Within TASK, a Ge vacancy with added 3 H near the interface of pseudomorphic Si0.5Ge0.5 on Si(001) (3.5 Å into the Si0.5Ge0.5 from interface 1) (remark: one site in one model; the same calculation in HSE06 missed its lab check) is found to have a trap energy ET − EV for the 0/-1 transition, with respect to the Si0.5Ge0.5 valence band of 0.26 eV.